DFT results

Within HSE06, S on O's site next to interstitial O in α-quartz SiO2 (space group P3221) is found to have a metastable (0/-) acceptor level above the valence band of 5.49 eV, a metastable (0/-) acceptor level below the conduction band of 2.29 eV, a metastable (-/2-) double acceptor level above the valence band of 4.98 eV and a metastable (-/2-) double acceptor level below the conduction band of 2.80 eV.

The complex formed by tin replacing hafnium and indium replacing hafnium in monoclinic hafnium dioxide (space group P2$_1$/c) was studied in HSE06, where its metastable (-/2-) double acceptor level above the valence band equals 4.94 eV, its metastable (-/2-) double acceptor level below the conduction band equals 0.75 eV, its metastable (2-/3-) triple acceptor level above the valence band equals 4.42 eV and its metastable (2-/3-) triple acceptor level below the conduction band equals 1.27 eV.

Within r2SCAN, the complex formed by titanium replacing zirconium and strontium replacing zirconium in monoclinic zirconium oxide is found to have a metastable (-/2-) double acceptor level above the valence band of 0.61 eV.

The complex formed by yttrium replacing hafnium and tantalum replacing hafnium in ordered Hf$_{0.5}$Zr$_{0.5}$O$_2$ (space group Pc) (ordered alloy) was studied in HSE06 (remark: some electrons of Ta_Hf–Y_Hf(-4) may be the host's own), where its metastable (3-/4-) transition level above the valence band equals 5.16 eV and its metastable (3-/4-) transition level below the conduction band equals 0.42 eV.

Within r2SCAN, C on Al's site next to Zr on Al's site in α-Al2O3 (space group R-3c) (remark: C_Al–Zr_Al(0) has rearranged away from the named sites) is found to have a metastable (+/0) donor level above the valence band of 3.30 eV and a metastable (0/-) acceptor level above the valence band of 5.13 eV.

Within r2SCAN, the complex formed by an indium vacancy and hafnium replacing indium in indium gallium zinc oxide (InGaZnO$_4$) (space group P2/m) (ordered alloy) (remark: the host may rearrange around Hf_In–v_In(+1); Hf_In–v_In can rearrange into a lower defect) is found to have a metastable (+/0) donor level above the valence band of -0.03 eV.

Within HSE06, the complex formed by a hydrogen interstitial and carbon replacing oxygen in monoclinic gallia is found to have a metastable (4+/3+) transition level above the valence band of 1.16 eV, a metastable (4+/3+) transition level below the conduction band of 3.02 eV, a metastable (3+/2+) triple donor level above the valence band of 2.74 eV, a metastable (3+/2+) triple donor level below the conduction band of 1.44 eV, a metastable (2+/+) double donor level above the valence band of 1.90 eV and a metastable (2+/+) double donor level below the conduction band of 2.28 eV.

The complex formed by indium replacing gallium and fluorine replacing nitrogen in wurtzite gallium(III) nitride was studied in HSE06, where its metastable (2+/+) double donor level above the valence band equals 2.51 eV, its metastable (2+/+) double donor level below the conduction band equals 0.68 eV, its metastable (+/0) donor level above the valence band equals 2.19 eV and its metastable (+/0) donor level below the conduction band equals 1.01 eV.

The complex formed by carbon replacing silicon and carbon replacing silicon in β-trisilicon tetranitride was studied in HSE06 (remark: C_Si–C_Si(-4) may not be converged), where its metastable (3-/4-) transition level above the valence band equals 3.73 eV and its metastable (3-/4-) transition level below the conduction band equals 2.05 eV.

Within HSE06, the complex formed by an oxygen vacancy and fluorine replacing oxygen in zirconium orthosilicate (ZrSiO$_4$) (space group I4$_1$/amd) is found to have a metastable (0/-) acceptor level above the valence band of 5.36 eV and a metastable (0/-) acceptor level below the conduction band of 1.09 eV.